Task: estimate the HSE06 result for Ti4Mo3 in Cm (biaxially strained by +1% in the (010) plane).
Answer: theoretical band gap 0.0 eV

Task: estimate the GW (G₀W₀@HSE06) result for Li2BaSiO4 in I-42m (+2% (100) biaxial strain, out-of-plane dimension fixed).
Answer: theoretical band gap 7.3 eV